Simulation summary

[SevenNet-l3i5 (machine-learned potential)] GaAlNi8Zr4Sb2 in C2/m: S-wave velocity of the polycrystalline material = 2.321 km s⁻¹, ΘD (elastic) = 312.7 K
[HSE06+D3] ordered Si0.75Ge0.25S in C2: average distance between Si and its 4 nearest neighbours = 2.263 Å, average distance between Ge and its 4 nearest neighbours = 2.323 Å
[DFT (r2SCAN)] GaTi3C in Pm-3m, neutral v_Ga defect, 40-atom cell: average DOS within approximately ±0.4 eV of the Fermi level = 0.669 states/eV per atom
[N12] RuLaSbO6 (11-20) in P312, 10.5 Å film: total magnetic moment per atom = 0.11 μB per atom